Q: What does DFT-PBEsol give for an As_{Ge} center (next to 3 Co and 6 Ti) in trigonal Ti3Co3Ge2Si (space group P3) (1 in 6)?
A: The lattice parameter along the a axis is 6.031 angstrom, the c lattice constant is 3.719 angstrom, the ⟨d_NN⟩ (dopant site, 9-fold coordination) is 2.513 angstrom and the change in average atomic volume is -0.185 %.

Task: estimate the DFT-PBE result for a (11-20) film of PtCu (about 10 Å thick ({110} on the underlying cubic axes), with Co for the outermost Cu).
Answer: average nearest-neighbor distance 2.591 angstrom, thickness d from the bottommost to the topmost atom 8.059 angstrom and first-neighbor distance from a substitutional site to the film's host atoms 2.528 angstrom

Task: estimate the PET-OMat-S (machine-learned potential) result for a tetragonal Pt2Si(100) slab (space group I4/mmm) (5.9 Å film).
Answer: surface formation energy 1.46 J/m²

Q: What does vdW-DF-cx give for a B31 NiSi(001) slab (8.3 Å film)?
A: The density of states within about 0.2 eV of the Fermi energy is 0.496 states/eV per atom.